compound	space group	theory	result	measured
In2CuAgS4	No. 82	DFT-r2SCAN	theoretical density 4.81 g/cm^3; energy relative to competing phases 6 meV per atom; E_coh per atom 3.52 eV atom⁻¹	-
Rh2Tc3MoSi6	No. 143	DFT-r2SCAN	theoretical density 7.85 g/cm^3; energy relative to competing phases 67 meV per atom; E_coh per atom 5.82 eV atom⁻¹; N(EF) 0.50 per eV per atom	-
CuCsPTeSe2	No. 14	DFT-r2SCAN	theoretical density 4.49 g/cm^3; energy relative to competing phases 28 meV per atom; E_coh per atom 3.10 eV atom⁻¹	-
Y2AsSe	No. 123	r2SCAN+rVV10	theoretical density 5.75 g/cm^3; energy relative to competing phases 9 meV per atom; E_coh per atom 5.61 eV atom⁻¹; N(EF) 0.30 per eV per atom	-
Pt5SbTe2	No. 139	r2SCAN+D4	theoretical density 14.24 g/cm^3; energy relative to competing phases 107 meV per atom; N(EF) 0.59 per eV per atom	-
Ti7O9N2	No. 12	DFT-r2SCAN	theoretical density 4.40 g/cm^3; energy relative to competing phases 29 meV per atom; E_coh per atom 6.73 eV atom⁻¹; N(EF) 0.34 per eV per atom	-
Sc2FeC2	I4/mmm	DFT-r2SCAN	theoretical density 4.22 g/cm^3; energy relative to competing phases 122 meV per atom; E_coh per atom 5.95 eV atom⁻¹; N(EF) 0.43 per eV per atom	-
2H-copper gallium oxide	-	r2SCAN+U	theoretical density 6.28 g/cm^3; energy relative to competing phases -27 meV per atom	CuGaO2 (R-3m): density 6.034 g/cm³ (X-ray)
MoNbO4	No. 113	r2SCAN+U	theoretical density 5.83 g/cm^3; energy relative to competing phases -51 meV per atom	-
tellurium dioxide	No. 113	DFT-r2SCAN	theoretical density 5.00 g/cm^3; energy relative to competing phases 7 meV per atom; E_coh per atom 3.70 eV atom⁻¹	TeO2 (P41212): cohesive energy 3.57 eV per atom (heats of formation); TeO2 (tetragonal, P41212): density 5.99 g/cm³ (298 K, X-ray density)
TaTi3Li8N8	No. 164	DFT-r2SCAN	theoretical density 4.60 g/cm^3; energy relative to competing phases 67 meV per atom; E_coh per atom 4.84 eV atom⁻¹; N(EF) 0.22 per eV per atom	-
CuHfPS	No. 156	DFT-r2SCAN	theoretical density 7.08 g/cm^3; E_coh per atom 5.26 eV atom⁻¹	-